[HSEsol+SOC] Pb2Y (space group Cmcm): computed E_g = 0.00 eV
[r2SCAN+SOC] AgLaMo2O8 (space group I-4), at 20 GPa: computed E_g^dir = 2.067 eV
[GGA-PBEsol] AlMgPdZr (space group F-43m): lowest optical-branch frequency at the BZ center (negative for an imaginary mode) = 106.4 1/cm
[SevenNet-0 (machine-learned potential)] Hf2RhAu3 (space group P4mm), +1% uniaxial strain along [110] (remark: without LO-TO splitting): highest-frequency Γ mode without LO–TO splitting = 161 1/cm
[HSE] CrF3 (space group R-3c): E_f = -3.05 eV per atom [measured: formation enthalpy = -1113.9 kJ/mol (298 K)]
[SCAN+rVV10] Pb5SiSn2 (space group R3m): electronic DOS in a window of about ±0.4 eV centered on the Fermi energy = 0.224 states/eV per atom
[GGA-PBEsol] YScAl2N4 (space group C2/m): low-frequency dielectric constant = 36.3
[PET-OMat-S (machine-learned potential)] Ba2IP (space group R-3m): cell volume per atom = 41.4 Å^3/atom